First-principles data

## TaN (P-62m), boron at an interstitial site, another low site, B takes a site of N and pushes that atom out, B next to 1 N, host N displaced off the lattice sites, 0.29 Å from the nearest ideal N site
r2SCAN+rVV10 on rescaled r2SCAN geometries results
remark: not checked against measurements
ΔE vs. r2SCAN ground-state site (B coordinated by 1 N, off-site host N), excl. ZPE: 0.04 eV

## RhSi (Pnma), argon at an interstitial site, another low site, Ar takes a site of Si and pushes that atom out, Ar next to 6 Rh and 1 Si, host Si displaced off the lattice sites, 0.51 Å from the nearest ideal Si site
r²SCAN results
remark: not checked against measurements; the small cell strains the interstitial, raising its energy
energy relative to the most stable r2SCAN site (Ar with 4 Rh and 3 Si neighbors, host Si displaced off the lattice sites) excluding zero-point energy: 0.13 eV